Calculated properties

[rev-vdW-DF2] α-cristobalite SiO2(101) surface with 4.9 single silanol groups per nm², band of the O-H stretch of weakly hydrogen-bonded OH bonded to Si (the lower in wavenumber of 2 such; 4 modes per cell), 1.6 nm² surface cell (remark: such values missed their lab check in r2SCAN+rVV10): harmonic band position averaged over modes with intensities as weights = 3538 cm⁻¹
[r2SCAN+rVV10] AlEt3 adsorbed on hydroxylated β-Ga2O3(010), with 5.8 terminal OH and 5.8 bridging OH per nm², not dissociated, surface concentration 0.73E14 cm-2: total Bader charge summed over the adsorbate atoms, net of nuclear charge = 0.04 e, adsorption-induced change in vacuum level, ΔE_vac = 0.87 eV
[HSE] monoclinic hafnium dioxide, complex of silicon incorporated on the hafnium sublattice and tungsten incorporated on the hafnium sublattice, charge -2, spin 1, about C1 symmetry, nucleus: Si with 3 O at 1.67 to 1.70 Å, part of the defect, 3.66 Å from the atom with the most spin (remark: may be spin-contaminated; the isotropic part lacks core polarization): Fermi-contact hyperfine coupling a for silicon-29 = 811 MHz, b(²⁹Si) (A∥ = a + 2b) = 30.3 MHz
[LAK ΔSCF on r2SCAN geometries] amorphous In-Ga mixed oxide with a molar In-to-Ga ratio of 3:1, O atom (of those within 4 Å) whose 1s level changes most at an O vacancy holding one H (charge +1) (remark: not checked against measurements; a learned potential made the glass; without the cell's charged background, about 0.2 eV higher per unit of positive charge; some sites aren't minima in HSE06; some sites include a lasting rearrangement of the glass): ΔEB(O 1s) relative to the O average in the defect-free film (mean of the 7 sites coordinated to 4 In) = 0.08 eV
[HISS] oxygen-vacancy–fluorine complex near the interface of an amorphous ZrO2 film on amorphous SiO2, 1.2 Å into the a-ZrO2 from interface 1 (remark: one site in one model; shallow levels aren't counted; includes a wider rearrangement of the stack; its depth differs with its charge): lowest-formation-energy charge state across the whole amorphous ZrO2 band gap = 1 e
[r2SCAN+rVV10] free-standing 8-cation-layer film of hexagonal P-3m1 La2O3 with (11-20) faces, orientation given for a 3.9 × 3.9 × 6.1 Å bulk cell, each surface carrying 4 adsorbed H2O per 41 Å² (remark: not checked against measurements): surface stress along the 6.08 Å cell edge (tensile positive) = -1.01 N/m, tension-positive surface stress at right angles to the cell's 6.08 Å side = 0.11 N/m, magnitude of the surface shear stress along the 6.08 Å cell edge = 0.08 N/m
[HSE06 on r2SCAN geometries] GaN [P63mc], Sc on Ga's site at the threading mixed (a+c) dislocation, Burgers vector 1/3⟨11-23⟩, line along [0001], glide plane (1-100), lowest core structure found, one defect per 10.4 Å of line (remark: not checked against measurements): thermodynamically stable defect charge state at the core, midgap Fermi level = 0.00 e, thermodynamically stable defect charge state in bulk, midgap Fermi level = 0.00 e
[HSE] silicon dangling bond back-bonded to three silicon atoms near the interface of Al2O3 with Si(001), 0.9 Å into the Si from interface 1, the upper (001) face of Si against Al2O3, total charge 0, reaction: Si-H + NH3 → Si-NH2 + H2 (remark: one path at one site in one model; an end point may not be fully relaxed; more than one step, with one saddle converged; not checked against measurements): ΔETS relative to a lone neutral passivated DB and NH3 gas = 1.87 eV
[rev-vdW-DF2] AlCl on Al/Rh-terminated RhAl(110) with 8.9 preadsorbed O atoms/nm², supercell area of 1.01 nm² (remark: the surface itself rearranges; the layer rearranges into a higher form than its reference, and a lower one may exist; may include a further rebuilding of the surface): shortest bond from adsorbate Al to surface Al = 2.74 Å, Al–Cl bond length in the adsorbate = 2.09 Å
[TASK] O_N defect near the Al2O3-on-GaN(0001) interface, d = 3.5 Å from interface 2 into GaN, (000-1) N-face of GaN abutting Al2O3, NN: 4 Ga (remark: one site in one model; shallow levels aren't counted): stable charge from the valence band maximum to the conduction band minimum of GaN = 1 e
[r2SCAN on HSE06 geometries] wurtzite AlN [P63mc], B on Al's site next to B on Al's site, charge -1, spin 1/2, about C1 symmetry (remark: this charge is never the stable one): total spin population on the Al atoms = 0.27 electrons, total spin population on the B atoms = 0.48 electrons, total spin population on the N atoms = 0.25 electrons
[rev-vdW-DF2] reaction Ru(CH3C(CH2)CC(CH2)CH3)(dmpd)* → Ru(dmpd)* + CH3C(CH2)CC(CH2)CH3* on Ru(10-11), dmpd: 2,4-dimethylpentadienyl: dTS(Ru-C), breaking bond = 2.61 Å, imaginary frequency of the transition state (magnitude, rigid slab) = 65 cm⁻¹, net QTAIM charge on the adsorbate in the transition state = -0.96 e, ZPE difference between transition state and initial state = -0.03 eV
[PBEsol (partly with r2SCAN force constants) + T-matrix and Boltzmann transport] cubic zinc telluride [F-43m], antimony incorporated on the tellurium sublattice, q = -1, defect density 1×10²⁰ cm⁻³, without phonon-carrier scattering (remark: the same calculation in r2SCAN missed its lab check on dopants that give free carriers; the defect's scattering is probably a little low; the change in the bonds probably reaches beyond the atoms calculated): phonon thermal conductivity at 300 K with defect-induced force-constant changes but no mass difference = 20.3 W m-1 K-1
[PBEsol + non-self-consistent spin-orbit coupling on rescaled r2SCAN geometries] trigonal Pd2Al3 [P-3m1] (remark: not checked against measurements): bulk Sharvin conductance per unit area in the [1-100] direction at 300 K = 0.567 ×10¹⁵ S/m²
[PBEsol ΔSCF on r2SCAN+rVV10 geometries] TiN(111), with a full layer of NH in the places of the next N, O atom (bonded to C, and to Ti of the surface; accepting an H bond from O) of intact adsorbed hexafluoroacetylacetone (enol), coverage 1.08 per nm² (remark: its lab check passed, but had no case like this; an idealized termination; a bond of the surface opens): EB(O 1s) (EF = 0, calibrated to one experimental line) = 531.68 eV
[LDA on r2SCAN+rVV10 geometries] ferroelectric o-phase (Pca21) Hf0.5Zr0.5O2 (001) layer between two grounded Mo (110) contacts, 8 cation planes thick, ordered alloy, bcc Mo strained to fit the film, single domain, polarization counted from cubic fluorite, with Si in place of all the outermost cations at its top interface, polarized toward the top interface (remark: not checked against measurements; an interface reacted): electric field in the film perpendicular to the interfaces (positive in the polarisation direction) = -2.9 MV/cm